Calculated properties

r²SCAN+rVV10 run on Ba₂YO₃ in P4/nmm, no. 129 (remark: the magnetic order is undecided) finished: net magnetization = 0.14 Bohr magnetons per atom
r2SCAN run on LuPaO₄ in C2/m, no. 12, He at an interstitial site finished: binding energy (BE) of one additional He atom = -0.94 eV, effective volume of one added helium atom = 2.0 Å³, net spin moment change of the simulation cell after inserting one helium atom = 0.00 μB
r2SCAN run on LuHf₂Pt₃Sn₂Bi(010) surface in Cmc2₁, no. 36 finished: electron work function = 3.60 eV
r²SCAN+rVV10 run on pseudobrookite Sc₂TiO₅ finished: crystallographic density D_x = 3.64 g/cc, energy relative to competing phases = 13 meV/atom, cohesion energy = 7.15 eV/atom
HSE06+D3 run on Cd4(OH)BrCl4F2 in R-3m finished: E_form = -1.44 eV/atom
r2SCAN run on Ti2HgH in P4/nmm finished: mean atomic volume = 14.4 Å^3/atom
LDA run on Sr₁₀Mg₂₁Ge₁₅ in I4/m, no. 87 finished: mean atomic volume = 23.1 Å^3/atom
r²SCAN+rVV10 run on Tl2CdGeTe4 in I-42m finished: crystallographic density D_x = 7.21 g/cc, energy relative to competing phases = -14 meV/atom, cohesion energy = 2.82 eV/atom
r2SCAN run on BaLaAlHfO₆(211) surface in F-43m, no. 216 finished: surface energy per unit area = 1.41 J m⁻²
r2SCAN run on HgSi₂O₄(0001) surface in P-3m1, no. 164 finished: surface energy per unit area = 0.01 J m⁻²
r2SCAN run on Ho₃Cu₃AlSi₂ in P-62m, no. 189 finished: E_form = -0.60 eV/atom
r2SCAN run on Pd₁₃Si₂(131) surface in P-1, no. 2 finished: surface energy per unit area = 1.51 J m⁻²
r2SCAN run on Mg₄Ni₄RuRh₃In₄(110) surface in P-43m, no. 215 finished: N adsorption energy (r2SCAN) = -1.16 eV, O adsorption energy (r2SCAN) = -0.86 eV, r2SCAN adsorption energy of N relative to that of O = -0.30 eV
r2SCAN run on TlIn₃O₃(OH)₅F in Pmn2₁, no. 31 finished: electronic part of the relative permittivity at the r²SCAN level = 3.62
r²SCAN+rVV10 run on K₂TeO₃ in P-3, no. 147 finished: E_form = -1.67 eV/atom
r²SCAN+rVV10 run on Na₁₃Ta₃W₂Se₂₀(10-1) surface in Cc, no. 9 finished: surface energy per unit area = 0.28 J m⁻²
r²SCAN+rVV10 run on Cd3Se2S in Cc finished: elastic shear modulus = 15 GPa, Young's modulus (Y) = 41 GPa
r2SCAN run on LaOs(10-10) surface in P6₃/mmc, no. 194 (remark: on (10−10), C next to La, H to La and Os) finished: r2SCAN CH₄(g) dissociative chemisorption barrier = 0.73 eV, r2SCAN transition-state energy for CH₄ dissociation = 0.73 eV
HSE06 run on K₄Na₁₄Ba₉O₁₈ in P-3m1, no. 164 finished: calculated electronic band gap = 3.83 eV
r2SCAN run on NiB₁₄₄O₂₃ in P3m1, no. 156 finished: crystallographic density D_x = 2.67 g/cc, energy relative to competing phases = 8 meV/atom, cohesion energy = 6.40 eV/atom
r2SCAN run on TaWC₂ in P6₃/mmc, no. 194 finished: elastic shear modulus = 246 GPa, Young's modulus (Y) = 599 GPa
r²SCAN+rVV10 run on CsLa₂CuSe₄ in Cmcm, no. 63 finished: bulk modulus K = 46 GPa
r2SCAN run on antiperovskite MnFe₃N finished: E_form = -0.08 eV/atom
r2SCAN run on Zr₃In(114) surface in I4/mmm, no. 139 finished: surface energy per unit area = 1.75 J m⁻²